First-principles data

We ran r2SCAN-D4//ωB97X-D3(BJ) on gaseous Co(MeCp)⁻ (quartet, anion of: (methylcyclopentadienyl)cobalt) (remark: the doublet is spin-contaminated, so the true gap may differ much) and found that its electronic energy of the S = 1/2 state relative to the S = 3/2 state is 0.35 eV.
We ran PBE0-D3(BJ)//ωB97X-D3(BJ) on gaseous NbFCl2⁻ (quartet, anion of: dichlorofluoroniobium) (remark: the doublet is spin-contaminated, so the true gap may differ much) and found that its electronic energy of the S = 1/2 state relative to the S = 3/2 state is 0.41 eV.
When gaseous Co(O2CH)⁻ (quartet, rearranged, anion of: (formato)cobalt) is calculated with PBE0-D3(BJ)//ωB97X-D3(BJ) (remark: the doublet is spin-contaminated, so the true gap may differ much), the electronic energy of the S = 1/2 state relative to the S = 3/2 state is 0.57 eV.
When gaseous MoCp(NO)⁻ (quartet, anion of: (cyclopentadienyl)(nitrosyl)molybdenum) is calculated with B2GP-PLYP-D3(BJ)//ωB97X-D3(BJ) (remark: the doublet is spin-contaminated, so the true gap may differ much; spin-contaminated), the electronic energy of the S = 1/2 state relative to the S = 3/2 state is 0.35 eV.
When gaseous MoCp(NH2)2 (name: diamido(cyclopentadienyl)molybdenum) is calculated with B2GP-PLYP-D3(BJ)//ωB97X-D3(BJ) (remark: a ground state's spin is unsure), the electronic energy of the S = 1/2 state relative to the S = 3/2 state is 0.03 eV.
We ran r2SCAN-D4//ωB97X-D3(BJ) on gaseous MoCpCl⁺ (quartet, cation of: chloro(cyclopentadienyl)molybdenum) (remark: the doublet is spin-contaminated, so the true gap may differ much) and found that its electronic energy of the S = 1/2 state relative to the S = 3/2 state is 0.52 eV.
We ran r2SCAN-D4//ωB97X-D3(BJ) on gaseous IrHF2⁺ (quartet, cation of: difluorohydridoiridium) (remark: the doublet is spin-contaminated, so the true gap may differ much) and found that its electronic energy of the S = 1/2 state relative to the S = 3/2 state is 0.27 eV.
When gaseous VO(OH)⁻ (quartet, anion of: hydroxooxovanadium) is calculated with B2GP-PLYP-D3(BJ)//ωB97X-D3(BJ) (remark: the doublet is spin-contaminated, so the true gap may differ much), the electronic energy of the S = 1/2 state relative to the S = 3/2 state is 0.42 eV.
We ran PBE0-D3(BJ)//ωB97X-D3(BJ) on gaseous TaCl(OH) (name: chloro(hydroxo)tantalum) (remark: the doublet is spin-contaminated, so the true gap may differ much; a ground state's spin is unsure) and found that its electronic energy of the S = 1/2 state relative to the S = 3/2 state is 0.18 eV.
We ran PBE0-D3(BJ)//ωB97X-D3(BJ) on gaseous NiCl2(NMe3)⁺ (quartet, in loosely held pieces, cation of: dichloro(trimethylamine)nickel) (remark: the doublet is spin-contaminated, so the true gap may differ much) and found that its electronic energy of the S = 1/2 state relative to the S = 3/2 state is 0.59 eV.
When gaseous OsBr3 (name: osmium tribromide) is calculated with ωB97M-V//ωB97X-D3(BJ) (remark: the doublet is spin-contaminated, so the true gap may differ much), the electronic energy of the S = 1/2 state relative to the S = 3/2 state is 0.56 eV.
We ran r2SCAN-D4//ωB97X-D3(BJ) on gaseous RhI3⁻ (quartet, anion of: rhodium triiodide) (remark: a ground state's spin is unsure) and found that its electronic energy of the S = 1/2 state relative to the S = 3/2 state is 0.12 eV.
We ran ωB97M-V//ωB97X-D3(BJ) on gaseous NbI3⁻ (quartet, anion of: niobium triiodide) (remark: the doublet is spin-contaminated, so the true gap may differ much) and found that its electronic energy of the S = 1/2 state relative to the S = 3/2 state is 0.57 eV.
When gaseous ZrCp(OH)⁻ (quartet, anion of: (cyclopentadienyl)(hydroxo)zirconium) is calculated with r2SCAN-D4//ωB97X-D3(BJ) (remark: a ground state's spin is unsure), the electronic energy of the S = 1/2 state relative to the S = 3/2 state is 0.05 eV.
When gaseous Mo(dmae)2⁺ (quartet, cation of: bis(2-dimethylaminoethoxo)molybdenum) is calculated with r2SCAN-D4//ωB97X-D3(BJ) (remark: the doublet is spin-contaminated, so the true gap may differ much), the electronic energy of the S = 1/2 state relative to the S = 3/2 state is 0.57 eV.
When gaseous RhS (name: rhodium monosulfide) is calculated with ωB97M-V//ωB97X-D3(BJ) (remark: the doublet is spin-contaminated, so the true gap may differ much), the electronic energy of the S = 1/2 state relative to the S = 3/2 state is 0.28 eV.